DFT results

chalcopyrite LiGaTe2 [I-42d], (110) surface, against: water
functional: band alignment in G0W0 (on r2SCAN's bands)
remark: about 0.3 eV more on a face of like energy
CBM energy above the H⁺/H₂ redox level at pH 7 (G₀W₀): 0.46 eV
lower of the G0W0 driving forces for HER and OER on the most stable facet at pH 7: 0.46 eV